Computed values

formula  system  method  remark  segregation energy from the sixth atomic layer to the top atomic layer (a site that bears an adatom) (negative if favourable) [eV]
2×2 adatom structure of clean Ge(111)  neutral As atom on Ge's site, 1.66 nm² supercell  r2SCAN+rVV10  this method missed its lab check; its electronic state is in doubt  -0.64